1. CsRbGeBr$_3$I$_3$ (C2, monoclinic), at the lattice parameters of CsRbSnBr$_3$I$_3$: PBE (remark: doubtful: the gap is so narrow that the bands may be crossed or inverted) calculated energy band gap 0.14 eV
2. InBN$_2$ (Aem2, orthorhombic): PBE0@PBE calculated energy band gap 2.74 eV
3. Ge$_6$SeTe$_5$ (Cm, monoclinic), ε$_{biax}$ = -2% in the (001) plane: PBEsol calculated energy band gap 0.21 eV
4. rock-salt NaBr, P = 4.5 GPa: GW (G0W0 from PBE) calculated energy band gap 7.06 eV; vs observed: NaBr (rock-salt, Fm-3m) at ambient pressure: band gap = 7.5 eV (approximate)